| Formula | Symmetry | System | Functional | Remark | Result |
|---|---|---|---|---|---|
| Ba3MoO6 | C2/m | +4.5% shear strain between [100] and [010] | r²SCAN | - | directionally averaged hole effective mass (harmonic mean) 1.882 m₀; energy relative to the unstrained structure 0.990 meV per atom; shear stress component 0.481 GPa |
| Ag2I4BrCl | Pm | - | PBEsol | - | directionally averaged hole effective mass (harmonic mean) 0.905 m₀ |
| HgPbS2 | P-4m2 | - | r²SCAN+rVV10 | doubtful | directionally averaged hole effective mass (harmonic mean) 0.890 m₀ |
| KLaHfTiO6 | F-43m | - | HSE06 | doubtful | directionally averaged hole effective mass (harmonic mean) 1.160 m₀ |
| Sb2Si3S9 | P63/m | -2% biaxial strain in the (0001) plane | r²SCAN+D3(BJ) | - | directionally averaged hole effective mass (harmonic mean) 3.236 m₀; energy relative to the unstrained structure 3.905 meV per atom; mean in-plane stress σ∥ (positive = tensile) -1.211 GPa |
| C5H4O3 | P2_1/c | - | rVV10 | doubtful | directionally averaged hole effective mass (harmonic mean) 9.136 m₀ |
| ZrPtS4 | P2/m | -0.5% uniaxial strain along [001] | TASK | - | directionally averaged hole effective mass (harmonic mean) 0.693 m₀ |
| GaScO3 | R3m | - | PBEsol | - | directionally averaged hole effective mass (harmonic mean) 0.651 m₀ |
| FrKMnF5 | Pmmm | - | r²SCAN | doubtful | directionally averaged hole effective mass (harmonic mean) 2.650 m₀ |
| Fr2HfCl6 | P-3m1 | - | PBEsol | doubtful | directionally averaged hole effective mass (harmonic mean) 2.894 m₀ |
| PbZn5Se6 | P3m1 | on the lattice of PbZn5S6 | PBEsol | doubtful: the gap is so narrow that the bands may be inverted | directionally averaged hole effective mass (harmonic mean) 0.456 m₀ |
| Si2HCl5 | P2_1/c | +1.2% uniaxial strain along [001] | LDA | - | directionally averaged hole effective mass (harmonic mean) 3.294 m₀ |
| Sn5Ge3O8 | P4mm | - | rev-vdW-DF2 | - | directionally averaged hole effective mass (harmonic mean) 2.362 m₀ |
| C4H21NO6 | P2_1/m | at 2 GPa | HSE06+D3(BJ) | doubtful | directionally averaged hole effective mass (harmonic mean) 3.762 m₀ |
| TlInCl6 | C2 | -3.6% biaxial strain in the (001) plane, other dimensions held | PBEsol+D3(BJ) | doubtful | directionally averaged hole effective mass (harmonic mean) 2.044 m₀ |
| Co2BiAsS2 | P2_1 | on the lattice of Ir2BiAsS2 | mBJ | - | directionally averaged hole effective mass (harmonic mean) 0.532 m₀ |
| RbZnSeH | R-3m | - | PBEsol | - | directionally averaged hole effective mass (harmonic mean) 0.615 m₀ |
| As2SSe2 | R-3m | +2.4% uniaxial strain along [11-20] | r²SCAN+D3(BJ) | doubtful | directionally averaged hole effective mass (harmonic mean) 0.392 m₀ |
| C4H10 | P21/c | at 3 GPa | HSE06+D3 | doubtful | directionally averaged hole effective mass (harmonic mean) 4.978 m₀ |
| sulfur dioxide | Aea2 | -1% uniaxial strain along [010] | r²SCAN+D3(BJ) | - | directionally averaged hole effective mass (harmonic mean) 1.823 m₀; energy relative to the unstrained structure 0.206 meV per atom; uniaxial stress (tension positive) -0.175 GPa |
| C6H6N4O2 | P-1 | - | HISS | doubtful | directionally averaged hole effective mass (harmonic mean) 5.265 m₀ |
| indium disilicate | C2/m | -4.5% biaxial strain in the (010) plane | PBEsol | doubtful | directionally averaged hole effective mass (harmonic mean) 2.035 m₀ |
| Na2ScCrO4 | P2/m | - | HSE12s | - | directionally averaged hole effective mass (harmonic mean) 2.268 m₀; highest spin magnetic moment among all atomic sites 2.914 μ_B |
| GdCuF6 | R-3m | - | MS-PBEl | doubtful | directionally averaged hole effective mass (harmonic mean) 1.397 m₀ |
| Al5Ga3N8 | C222 | - | r²SCAN | doubtful | directionally averaged hole effective mass (harmonic mean) 0.594 m₀ |
| dolomite CaMgC2O6 | R-3 | - | rev-vdW-DF2 | doubtful | directionally averaged hole effective mass (harmonic mean) 3.809 m₀ |
| HfS2O6 | P-3m1 | - | r²SCAN+D3(BJ) | - | directionally averaged hole effective mass (harmonic mean) 1.771 m₀; median optical excitation energy 9.250 eV |
| CaMg5Se6 | C2/m | +0.8% biaxial strain in the (100) plane | r²SCAN | - | directionally averaged hole effective mass (harmonic mean) 0.441 m₀; energy relative to the unstrained structure 1.100 meV per atom; mean in-plane stress σ∥ (positive = tensile) 1.058 GPa |
| NaCu2VS4 | P-42m | +2.4% uniaxial strain along [110] | LDA | doubtful | directionally averaged hole effective mass (harmonic mean) 0.802 m₀ |
| WMo3Se8 | P-6m2 | -3% biaxial strain in the (0001) plane, other dimensions held | r²SCAN+D3(BJ) | doubtful | directionally averaged hole effective mass (harmonic mean) 1.131 m₀ |
| Ag4CuCl5 | R3m | +2.4% biaxial strain in the (0001) plane, other dimensions held | r²SCAN | - | directionally averaged hole effective mass (harmonic mean) 1.676 m₀; energy relative to the unstrained structure 4.337 meV per atom; mean in-plane stress σ∥ (positive = tensile) 1.321 GPa |
| Ag5InF8 | C2/m | - | PBEsol | doubtful: the gap is so narrow that the bands may be inverted | directionally averaged hole effective mass (harmonic mean) 5.195 m₀ |